BiSb3Te6 (R3m), -0.5% isotropic strain within the (0001) plane; DFT (LDA); strain energy: 0.364 meV atom⁻¹; half-trace of the in-plane stress tensor (compression negative): -0.377 GPa
anatase-type SnO2, -3% isotropic strain within the (100) plane; rigid-ion Morse (force field); strain energy: 28.91 meV atom⁻¹; half-trace of the in-plane stress tensor (compression negative): -12.48 GPa
InBN2 (P-4m2), +1.5% uniaxial strain parallel to [110]; PBE+D3(BJ); strain energy: 1.379 meV atom⁻¹; uniaxial stress (tension positive): 3.121 GPa
TiAu2 (I4/mmm), +1.6% biaxial strain in the (001) plane, other dimensions held; MACE-MPA-0 (machine-learned potential); strain energy: 10.05 meV atom⁻¹; half-trace of the in-plane stress tensor (compression negative): 5.473 GPa
SnSi4C5 (P3m1), +0.75% biaxial strain in the (0001) plane; DFT (PBEsol); strain energy: 1.917 meV atom⁻¹; half-trace of the in-plane stress tensor (compression negative): 3.652 GPa
Hf2TiNbN4 (R3m), +1% biaxial strain in the (0001) plane; DFT (PBEsol) (remark: doubtful); strain energy: 3.132 meV atom⁻¹
cubic perovskite AlLaO3, (001) plane strained biaxially by +2.4%, remaining dimensions unchanged; r2SCAN+rVV10; strain energy: 17.47 meV atom⁻¹; half-trace of the in-plane stress tensor (compression negative): 10.80 GPa
TlTaS3 (Pnma), +2.25% uniaxial strain along [100], other dimensions held; DFT (PBEsol); strain energy: 1.074 meV atom⁻¹; uniaxial stress (tension positive): 0.834 GPa
ordered Cd0.8Hg0.2Se (I-4m2), +3% isotropic strain within the (100) plane; DFT (r2SCAN); strain energy: 11.92 meV atom⁻¹; half-trace of the in-plane stress tensor (compression negative): 2.298 GPa
ZrHfGe2O8 (P2), +0.5% isotropic strain within the (100) plane; DFT (PBE); strain energy: 0.376 meV atom⁻¹; half-trace of the in-plane stress tensor (compression negative): 0.919 GPa
Co2Fe3 (C2/m), +2% isotropic strain within the (010) plane; DFT (PBE) (remark: doubtful); strain energy: 6.884 meV atom⁻¹
BiSb (R3m), +1.5% uniaxial strain parallel to [0001]; MACE-MPA-0 (machine-learned potential) (remark: doubtful: it relaxed to a cell whose proportions differ from the given one's by over 8%); strain energy: 0.403 meV atom⁻¹; uniaxial stress (tension positive): 0.246 GPa
ordered Sn0.5Ge0.25Si0.25 (P3m1), -0.75% isotropic strain within the (0001) plane; GFN1-xTB (tight binding); strain energy: 1.092 meV atom⁻¹; half-trace of the in-plane stress tensor (compression negative): -0.848 GPa
BaSrZr2O6 (P4/mmm), +3% biaxial strain in the (001) plane; TPSS; strain energy: 26.47 meV atom⁻¹; half-trace of the in-plane stress tensor (compression negative): 9.230 GPa
3C-SiC (F-43m), -1% isotropic strain within the (111) plane; DFT (PBE); strain energy: 4.024 meV atom⁻¹; half-trace of the in-plane stress tensor (compression negative): -6.003 GPa
perovskite-type Rh3YB (Pm-3m), +1.5% isotropic strain within the (110) plane; SevenNet-l3i5 (machine-learned potential); strain energy: 4.447 meV atom⁻¹; half-trace of the in-plane stress tensor (compression negative): 3.188 GPa